We ran SCAN on ZnZr₂NiIn (space group Cmmm, orthorhombic) (remark: doubtful: it includes the strain energy of another functional's geometry) and found that its ΔE_f is -0.53 eV atom⁻¹. We ran GW (G0W0 from LDA) on titanium dioxide (space group Fm3̄m, cubic) (lattice parameters set to ZrO₂ values) and found that its calculated band-gap energy is 1.90 eV. In experiments on unstrained TiO2 (anatase, I41/amd), the band gap is 3.2 eV. We ran PBEsol on a sheet of TeI (-1.5% biaxial strain in its plane) (remark: doubtful) and found that its ΔE vs. the undeformed cell is 1.931 meV per atom. We ran PET-OMAD-S (machine-learned potential) on ZrNbN2 (space group P-6m2) and found that its ΔE_f is -1.64 eV atom⁻¹. We ran PBE+U on V₄In₂O₉ (space group C2/m, monoclinic) and found that its average volume per atom is 13.8 Å^3/atom. We ran MS2 on a 2D sheet of iron(II) iodide and found that its ΔE_f is -0.27 eV atom⁻¹. We ran MACE-MPA-0 (machine-learned potential) on AgCuTa2O6 (space group R32) and found that its average volume per atom is 11.9 Å^3/atom. When AgCuIn (space group I4mm, tetragonal) is calculated with r2SCAN, the a-axis lattice constant is 3.279 angstrom, the c-axis lattice parameter is 9.406 angstrom, the calculated density is 9.401 g/cm3, the mean nearest-neighbour distance is 2.731 angstrom, the shortest center-to-vertex distance in the In coordination polyhedron is 2.773 angstrom and the largest In–ligand distance in the first coordination shell is 3.279 angstrom.